Simulation summary

1. α-Ga2O3 (R-3c) with 1.56 % of the Ga atoms substituted by Ta, i.e. 6.5×10²⁰ Ta per cm³, periodic array of neutral dopants, at the undoped r2SCAN lattice, site symmetry 1, no spin-orbit coupling: TASK on r2SCAN geometries (remark: not checked against measurements; another form is close in energy, and other methods may prefer it; the band is ill-defined, so it's taken as rigid; dopant states pin the Fermi level, so the carrier count is an estimate) Fermi level relative to the conduction band minimum 0.748 eV
2. GaSb (F-43m) with a substitutional selenium concentration of 1.1×10²¹ cm⁻³ (6.25% of the antimony sublattice), periodic array of neutral dopants, at the undoped r2SCAN+rVV10 lattice, no spin-orbit coupling: TASK on r2SCAN geometries (remark: not checked against measurements) penetration of the Fermi level into the rigid conduction band of the undoped host filled with as many electrons 0.700 eV, Fermi-level DOS of the undoped crystal in the rigid-band approximation (RBA) at the same electron density n 5.5e+21 per eV per cm³
3. ZnO:Hf (P63mc, [Hf] = 2.6×10²¹ cm⁻³, 6.25% of Zn sites), periodic array of neutral dopants, at the undoped r2SCAN lattice, site symmetry 3m, no spin-orbit coupling: HSE06 on r2SCAN geometries (remark: not checked against measurements; another form is close in energy, and other methods may prefer it) penetration of the Fermi level into the rigid conduction band of the undoped host filled with as many electrons 2.430 eV, Fermi-level DOS of the undoped crystal in the rigid-band approximation (RBA) at the same electron density n 4.8e+21 per eV per cm³
4. anatase TiO2 (I41/amd) with Sb at 6.25% of the Ti positions and a dopant density of 1.8 × 10²¹ /cm³, periodic array of neutral dopants, at the undoped r2SCAN lattice, no spin-orbit coupling: HSE06 on r2SCAN geometries (remark: not checked against measurements) penetration of the Fermi level into the rigid conduction band of the undoped host filled with as many electrons 0.495 eV, Fermi-level DOS of the undoped crystal in the rigid-band approximation (RBA) at the same electron density n 7.6e+21 per eV per cm³
5. heavily rhenium-doped β-Ga2O3 (C2/m) with dopants occupying 4.17% of the gallium sites (1.6×10²¹ atoms/cm³), periodic array of neutral dopants, site beside 6 O, at the undoped r2SCAN lattice, site symmetry m, no spin-orbit coupling: LAK on r2SCAN geometries (remark: not checked against measurements; dopant states pin the Fermi level, so the carrier count is an estimate) Fermi level relative to the conduction band minimum 0.527 eV
6. ZnSe (F-43m) with a substitutional aluminum concentration of 1.4×10²¹ cm⁻³ (6.25% of the zinc sublattice), periodic array of neutral dopants, at the undoped r2SCAN lattice, no spin-orbit coupling: HSE06 on r2SCAN geometries (remark: not checked against measurements; the sampled k-points may miss some valleys) Fermi level relative to the conduction band minimum 1.433 eV
7. wurtzite CdSe (P6₃mc) with an Al-for-Cd substitution of 6.25%, 1.1×10²¹ per cm³, periodic array of neutral dopants, at the undoped r2SCAN+rVV10 lattice, no spin-orbit coupling: HSE06 on r2SCAN geometries (remark: not checked against measurements) Fermi level relative to the conduction band minimum of the undoped host at the same electron concentration with a jellium background 1.591 eV
8. P-4m2 InAlP2 doped with 3.4×10^20 cm^-3 S on P sites (1.56% substitution), ordered alloy, periodic array of neutral dopants, at the undoped r2SCAN lattice, no spin-orbit coupling: TASK on r2SCAN geometries (remark: not checked against measurements; the band is ill-defined at some k-points; the sampled k-points may miss some valleys) Fermi level relative to the conduction band minimum 0.036 eV
9. BP (F-43m) with a substitutional selenium concentration of 2.7×10²¹ cm⁻³ (6.25% of the phosphorus sublattice), periodic array of neutral dopants, at the undoped r2SCAN lattice, no spin-orbit coupling: DFT-r2SCAN (remark: not checked against measurements) Fermi level relative to the conduction band minimum of the undoped host at the same electron concentration with a jellium background 0.469 eV
10. ZnSe (F-43m) at a substitutional Br doping level of 3.4×10²⁰ cm⁻³ (Se-site dopant fraction x = 1.56%), periodic array of neutral dopants, at the undoped r2SCAN lattice, no spin-orbit coupling: TASK on r2SCAN geometries (remark: not checked against measurements) Fermi level relative to the conduction band minimum 0.758 eV
11. ZnSe (F-43m) at a substitutional I doping level of 3.4×10²⁰ cm⁻³ (Se-site dopant fraction x = 1.56%), periodic array of neutral dopants, at the undoped r2SCAN lattice, no spin-orbit coupling: DFT-r2SCAN (remark: not checked against measurements) penetration of the Fermi level into the rigid conduction band of the undoped host filled with as many electrons 0.876 eV, Fermi-level DOS of the undoped crystal in the rigid-band approximation (RBA) at the same electron density n 8.8e+20 per eV per cm³
12. MgZnO2 (Pmc21) with Si on 3.12% of the Mg sites (6.6×10²⁰ cm⁻³), ordered alloy, periodic array of neutral dopants, at the undoped r2SCAN lattice, no spin-orbit coupling: DFT-r2SCAN (remark: not checked against measurements) penetration of the Fermi level into the rigid conduction band of the undoped host filled with as many electrons 1.096 eV, Fermi-level DOS of the undoped crystal in the rigid-band approximation (RBA) at the same electron density n 2.3e+21 per eV per cm³
13. anatase TiO2 (I41/amd) with Ta at 6.25% of the Ti positions and a dopant density of 1.8 × 10²¹ /cm³, periodic array of neutral dopants, at the undoped r2SCAN lattice, no spin-orbit coupling: TASK on r2SCAN geometries (remark: not checked against measurements) Fermi level relative to the conduction band minimum of the undoped host at the same electron concentration with a jellium background 0.435 eV
14. BP (F-43m) with Si on 3.12% of the B sites (1.3×10²¹ cm⁻³), periodic array of neutral dopants, at the undoped r2SCAN lattice, no spin-orbit coupling: HSE06 on r2SCAN geometries (remark: not checked against measurements) Fermi level relative to the conduction band minimum 0.303 eV
15. anatase TiO2 (I41/amd) with Cl on 0.781% of the O sites (4.6×10²⁰ cm⁻³), periodic array of neutral dopants, at the undoped r2SCAN lattice, site symmetry m, no spin-orbit coupling: LAK on r2SCAN geometries (remark: not checked against measurements; another form is close in energy, and other methods may prefer it) Fermi level relative to the conduction band minimum of the undoped host at the same electron concentration with a jellium background 0.206 eV
16. cubic SrTiO3 (Pm-3m) with Nb on 3.7% of the Ti sites (6.2×10²⁰ cm⁻³), periodic array of neutral dopants, at the undoped r2SCAN lattice, no spin-orbit coupling: DFT-r2SCAN (remark: not checked against measurements; forms that distort the whole host were lower) Fermi level relative to the conduction band minimum of the undoped host at the same electron concentration with a jellium background 0.112 eV
17. Cl-doped rutile GeO2 (P42/mnm) with 2.08% of the O sites substituted (1.5×10²¹ cm⁻³), periodic array of neutral dopants, at the undoped r2SCAN lattice, no spin-orbit coupling: DFT-r2SCAN (remark: not checked against measurements) Fermi level relative to the conduction band minimum 1.255 eV
18. MgZnO2:Ce (space group Pmc2₁) with Ce substituting 6.25% of Zn, [Ce_Zn] = 1.3×10²¹ cm⁻³, ordered alloy, periodic array of neutral dopants, at the undoped r2SCAN lattice, no spin-orbit coupling: DFT-r2SCAN (remark: not checked against measurements; dopant states pin the Fermi level, so the carrier count is an estimate) Fermi level relative to the conduction band minimum 0.947 eV
19. GaP (F-43m) with a substitutional selenium concentration of 1.5×10²¹ cm⁻³ (6.25% of the phosphorus sublattice), periodic array of neutral dopants, at the undoped r2SCAN lattice, no spin-orbit coupling: HSE06 on r2SCAN geometries (remark: not checked against measurements; the sampled k-points may miss some valleys) Fermi level relative to the conduction band minimum of the undoped host at the same electron concentration with a jellium background 0.354 eV
20. BAs (F-43m) with Sn on 1.56% of the B sites (5.7×10²⁰ cm⁻³), periodic array of neutral dopants, at the undoped r2SCAN lattice, no spin-orbit coupling: LAK on r2SCAN geometries (remark: not checked against measurements) Fermi level relative to the conduction band minimum of the undoped host at the same electron concentration with a jellium background 0.192 eV
21. MgZnO2 (Pmc2₁) with 3.12% Hf on the Mg site, 6.6×10²⁰ Hf atoms/cm³, ordered alloy, periodic array of neutral dopants, at the undoped r2SCAN lattice, no spin-orbit coupling: TASK on r2SCAN geometries (remark: not checked against measurements) penetration of the Fermi level into the rigid conduction band of the undoped host filled with as many electrons 1.021 eV, Fermi-level DOS of the undoped crystal in the rigid-band approximation (RBA) at the same electron density n 2.3e+21 per eV per cm³
22. ZnO:P (P63mc, [P] = 1.2×10²¹ cm⁻³, 2.78% of Zn sites), periodic array of neutral dopants, at the undoped r2SCAN lattice, site symmetry m, no spin-orbit coupling: LAK on r2SCAN geometries (remark: not checked against measurements; another form is close in energy, and other methods may prefer it) penetration of the Fermi level into the rigid conduction band of the undoped host filled with as many electrons 1.181 eV, Fermi-level DOS of the undoped crystal in the rigid-band approximation (RBA) at the same electron density n 2e+21 per eV per cm³
23. Zn2SnO4 (P4122), with 6.25% of Zn replaced by Ce (1.5 × 10^21 cm^-3), periodic array of neutral dopants, site beside 4 O, at the undoped r2SCAN lattice, site symmetry 2, no spin-orbit coupling: DFT-r2SCAN (remark: not checked against measurements) Fermi level relative to the conduction band minimum 1.308 eV
24. ZnSe (F-43m) at a substitutional Al doping level of 3.4×10²⁰ cm⁻³ (Zn-site dopant fraction x = 1.56%), periodic array of neutral dopants, at the undoped r2SCAN lattice, no spin-orbit coupling: LAK on r2SCAN geometries (remark: not checked against measurements) Fermi level relative to the conduction band minimum of the undoped host at the same electron concentration with a jellium background 0.803 eV